At the r2SCAN+rVV10 level, a vacuum-separated HfO2 (110) slab containing 8 cation planes and constructed from the tetragonal structure (space group P42/nmc) (indexed with a = 3.6 Å, b = 3.6 Å, c = 5.2 Å, slab cell relaxed in plane, per-area values normalized to the as-cut area, no adsorbates) (remark: not checked against measurements) shows an average cation Bader charge in cation layer 1 (counted from the surface with the higher vacuum level) of 2.59 e, an average cation Bader charge in cation layer 2 (counted from the surface with the higher vacuum level) of 2.66 e, an average cation Bader charge in cation layer 3 (counted from the surface with the higher vacuum level) of 2.67 e, an average cation Bader charge in cation layer 4 (counted from the surface with the higher vacuum level) of 2.67 e, an average cation Bader charge in cation layer 5 (counted from the surface with the higher vacuum level) of 2.67 e and an average cation Bader charge in cation layer 6 (counted from the surface with the higher vacuum level) of 2.67 e.